Calculated properties

compound, system, functional, remark, atoms-in-molecules (AIM) charge on Rh in the ground state [e], q_Bader(Rh) with the core hole (hole charge included) [e]
bare (111)-oriented rhodium surface, "surface Rh atom (bonded to 9 Rh, and to S of the adsorbate; 0.1 Å above the adsorbate-free surface's top heavy atom; one of 2 alike) beside reacted EtSH (split into C2H5S (on Rh) and H (on Rh)), θ = 1.01 nm⁻²", r2SCAN on r2SCAN+rVV10 geometries, other products may be lower, 0.01, -0.10